Simulation summary

Compound; Space group; Case; Theory; Remark; Specific surface energy [J/m²]
Co2Zn11; I-43m; (100) surface; r2SCAN; -; 1.35
(001)-oriented PtTe surface; P4/nmm, No. 129; -; r2SCAN+rVV10; -; 0.41
(110)-oriented Na2MgO2 surface; Immm, No. 71; -; r2SCAN; -; 0.52
(100)-oriented beta-gallium(III) selenide surface; Cc, No. 9; -; r2SCAN; may be polar; 0.47
CuTcO4; P3121; (01-13) surface; r2SCAN+U+rVV10; perhaps lowered by a distortion; 0.41
(0001)-oriented InHf2SbS6 surface; P-31m, No. 162; -; r2SCAN; -; 0.05
(20-23)-oriented dimolybdenum nitride surface; P63/mmc, No. 194; -; r2SCAN; -; 3.01
(201)-oriented Ba4Hf3Nb4O15 surface; P4/mmm, No. 123; -; r2SCAN; -; 1.49